{"compound": "V_Ge near the SiO₂/Si₀.₅Ge₀.₅(001) interface with Si₀.₅Ge₀.₅ coherently strained to Si", "system": "9.1 Å into the Si0.5Ge0.5 from interface 2, at a site bonded to 2 Ge + 2 Si", "method": "HISS", "remark": "one site in one model; one charge is only metastable; a nearby site is lower; a lower state of another sort isn't counted; not converged with the cell's size; the same calculation in HSE06 missed its lab check", "Et − Ev (-2/-3), Si₀.₅Ge₀.₅ [eV]": 1.24}